Calculated properties

K6ZnS4 [P6_3mc, hexagonal], uniaxial strain ε = -0.75% along [11-20] by DFT-PBEsol => E(ε) − E(0) 0.190 meV/atom, uniaxial stress (tension positive) -0.258 GPa
Li2TaNbO6 [C2], -1% uniaxial strain along [010] by MACE-MPA-0+D3(BJ) (machine-learned potential) => E(ε) − E(0) 0.589 meV/atom, uniaxial stress (tension positive) -1.604 GPa
GeTe (germanium telluride), sheet, biaxially strained in plane by +0.5% by SevenNet-0 (machine-learned potential) => E(ε) − E(0) 0.292 meV/atom, average in-plane stress σ_2D (+ tensile, − compressive) 0.195 N/m
NaCrSe2 [R-3m, rhombohedral], +3% shear deformation between [0001] and [1-100] by PET-OMat-S (machine-learned potential) => E(ε) − E(0) 1.457 meV/atom, shear stress component 0.745 GPa
HfSnGe2O8 [I-4, tetragonal], ε = +1.6% along [001], all other strain components zero by SevenNet-l3i5 (machine-learned potential) => E(ε) − E(0) 1.909 meV/atom, uniaxial stress (tension positive) 3.477 GPa
ScNbO4 (scandium niobate) [Cmmm, orthorhombic], uniaxial strain ε = -1.5% along [010] by PET-OMat-S (machine-learned potential) => E(ε) − E(0) 2.258 meV/atom, uniaxial stress (tension positive) -4.027 GPa
GeS (germanium monosulfide) [R3m, rhombohedral], uniaxial strain ε = +1% along [0001] by DFT-PBE => E(ε) − E(0) 0.160 meV/atom, uniaxial stress (tension positive) 0.234 GPa
GeSi7 [R3m, rhombohedral], (0001) biaxial strain, ε = -2.25% by MACE-MPA-0 (machine-learned potential) => E(ε) − E(0) 13.05 meV/atom, ⟨σ_∥⟩ (tension positive) -4.596 GPa